Simulation summary

DFT-r2SCAN run on W [Im-3m, No. 229], ordered substitutional alloy with Zn occupying 1/16 of the W sites, neutral W15Zn supercell, space group Pm-3m, uniaxial tension along [100], transverse stresses relaxed finished: true stress at 15% tensile strain = 25.6 GPa, true stress at 16.2% tensile strain = 25.4 GPa, true stress at 17.5% tensile strain = 24.3 GPa
PBEsol ΔSCF on r²SCAN+rVV10 geometries run on hydroxylated monoclinic HfO2 (-111) facet with 2.3 terminal OH and 2.3 μ-OH groups per nm², Hf atom (bonded to 10 C and 2 Cl, and to O of the surface) of intact adsorbed HfCp2Cl2, 0.76 nm⁻² coverage (remark: its lab check passed, but had no case like this; less sure for a transition metal in a compound) finished: Hf 4f7/2 chemical shift referenced to the substrate's own Hf 4f7/2 line = 0.34 eV
DFT-r2SCAN run on Ga dangling bond with three N back-bonds and added SH near the SiO2 interface on the polar faces of GaN, 0.6 Å inside GaN from interface 1, SiO2/GaN on the (0001) Ga face (remark: one site in one model; the site was built around H, so may be tight; a lower structure may be missing; the passivant also bonds to other atoms; a nearby site is lower; a lower state of another sort isn't counted; its depth differs with its charge; not checked against measurements) finished: passivation reaction energy (negative if exothermic) exchanging atoms with orthorhombic S8 and H2 molecules (Fermi level at mid-gap of GaN) = -0.41 eV, passivation reaction energy (negative if exothermic) from H2S, releasing 1/2 H2, Fermi level at mid-gap of GaN = -0.13 eV
DFT-r2SCAN run on amorphous multicomponent oxide with In, Ga and Zn cations in a mole ratio of 2:1:2, Zn atom (bonded to 3 O; to 4 O without the defect; 1.66 Å from the defect) at an O vacancy with one H 2.1 Å away (charge -1; as H on metal; the missing O was bonded to 3 In and 1 Zn; the metals nearest to the vacant site are Zn at 1.7 Å, In at 1.7 Å, In at 2.1 Å, In at 2.6 Å and Zn at 3.6 Å) (remark: not checked against measurements; a learned potential made the glass; it may ionize in a larger cell; metals trap two of the electrons, and in HSE06 such forms are almost never as stable as charge +1; without the cell's charged background, about 0.2 eV higher per unit of positive charge; with the core hole its sign may differ) finished: initial-state ΔBE(Zn 1s) vs. the Zn mean in the defect-free film = 0.82 eV, initial-state chemical shift of the Zn 1s XPS binding energy from the same atom's defect-free value = 0.65 eV
HSE06 on r²SCAN+rVV10 geometries run on heterobilayer of SnSSe over SnSe2, stacked AbC BaC, with atomic planes S, Sn, Se from the bottom up in the upper layer, anion positions in capital letters, lowest plane first, strained to remove the lattice mismatch (remark: not checked against measurements) finished: E_VBM − E_vac(top) at 0.24 of the way from Γ to M = -6.187 eV, fraction of the VBM state localized on layer 1 from the bottom = 100 %, fraction of the VBM state localized on layer 2 from the bottom = 0.00 %, E_CBM(M) − E_vac (top side) = -4.975 eV, fraction of the CBM state localized on layer 1 from the bottom = 28 %, fraction of the CBM state localized on layer 2 from the bottom = 72 %
RPBE on rescaled r²SCAN geometries run on TiTaN2 [I41/amd, No. 141], O bound to the N vacancy (remark: not checked against measurements; the real crystal is probably full of vacancies, unlike this ideal one) finished: log10 of the vacancy concentration per host atom required to trap 50% of the O at 100 °C = -59.0, log10 of the vacancy concentration per host atom required to trap 50% of the O at 400 °C = -33.1, log10 of the vacancy concentration per host atom required to trap 50% of the O at 800 °C = -21.1
DD-RSH-CAM run on InSb, Mn-for-In substitution (remark: a further charge may be stable; this method missed its lab check) finished: highest thermodynamically stable charge state = 0.00 e, lowest stable charge state = -1 e
r²SCAN+rVV10 run on Si2N2O in the amorphous state, reaction Si-O + H2S → Si-SH + H-O of one molecule with one Si-O bond, a single typical 1.64 Å bond between the attacked Si (bound to 1 O, 3 N) and the leaving O (bound to 2 Si, bond angle 133°) (remark: a learned potential made the glass; other bonds change too) finished: ZPVE contribution to the reactant-complex energy (w.r.t. the infinitely separated molecule and glass) = 0.16 eV
harmonic transition-state theory on RPBE//rev-vdW-DF2 run on dissociation step *CH3CH(CH3)NCC → *CH3CH(CH3)N + *C2 on the (110) facet of CoSi2 terminated by both Co and Si finished: log10 of the forward rate coefficient in s⁻¹ at 200 °C = 8.1, log10 of the forward rate coefficient in s⁻¹ at 300 °C = 9.0, log10 of the forward rate coefficient in s⁻¹ at 400 °C = 9.7, log10 of the reverse rate coefficient in s⁻¹ per surface site at 300 °C, for unit coverages of the reacting species = 3.5
PBEsol on HSE06 geometries run on a-SiO2 on a-InGaZnO4 (model 2), Mg on Ga's site with added H (charge 0; 3.3 Å into the amorphous InGaZnO4 from the interface; nearest its centre are O at 1.1 Å, O at 2.0 Å and Ga at 2.0 Å) in a stack (remark: atoms' shifts narrowly missed their lab check; one small model of the interface) finished: defect-induced O 1s core-level binding energy shift (initial-state approximation, single atom at 3.8 Å from the defect centre, higher-valued of 2 groups there) = -0.02 eV, defect-induced initial-state Ga 2p core-level shift for one atom 3.9 Å from the defect center = 0.13 eV, defect-induced initial-state O 1s core-level shift for one atom 4.2 Å from the defect center = 0.15 eV, defect-induced initial-state In 3d core-level shift for one atom 4.6 Å from the defect center = 0.00 eV, defect-induced initial-state In 3d core-level shift for one atom 5.1 Å from the defect center = -0.02 eV
r²SCAN on HSE06 geometries run on rutile GeO2 [P42/mnm], As on Ge's site next to a vacancy of O, charge 0, spin 1/2, about Cs symmetry, nucleus: O with 3 Ge at 1.86 to 1.96 Å, 1.96 Å from the atom with the most spin, mean of 2 alike (remark: this charge is never the stable one; in a test radical the isotropic part was over 25% off the all-electron value) finished: ¹⁷O A_iso = -86.5 MHz, anisotropic ¹⁷O hyperfine coupling constant b (A∥ = a + 2b) = -8.45 MHz
LAK on r²SCAN geometries run on amorphous multicomponent oxide with In, Ga and Zn cations in a mole ratio of 1:3:6, Ga atom (bonded to 4 O and 1 H; to 4 O without the defect; 1.90 Å from the defect) at an O vacancy with one H 4.0 Å away (charge -1; as H on metal; the missing O was bonded to 2 Ga and 2 Zn; the metals nearest to the vacant site are Ga at 1.3 Å, Zn at 1.8 Å, Zn at 2.0 Å, Zn at 3.1 Å and Ga at 3.6 Å) (remark: such values missed their lab check; a learned potential made the glass; metals trap two of the electrons, and in HSE06 such forms are almost never as stable as charge +1; includes a lasting rearrangement of the glass) finished: ⁷¹Ga quadrupolar coupling constant C_Q = 13.9 MHz